Simulation summary

bare Cu(111) as against amorphous SiO2 with 4.1 × 10¹⁴ OH/cm², initial uptake of HfI4 after the inhibitor 3-hexyne (100 Pa; a full layer wherever it stays), precursor at 10 Pa by transition-state theory on rev-vdW-DF2//r²SCAN+rVV10 (no better than guessing on published processes) (remark: this method missed its lab check on sticking probabilities; first steps on ideal surfaces, not a film's selectivity; one patch of a glass that a learned potential made; the limits are for a further step that takes 1 s or no time; the reference surface relaxed to a lower form; the slab has a lower form; this approach missed its lab check on selectivity; uptake on Cu(111) is rough) => lower bound on the uptake rate on Cu(111) relative to that on SiO2 at 250 °C, as log10 -9.7, upper limit of the common logarithm of the uptake rate on Cu(111) divided by that on SiO2, 250 °C 0.0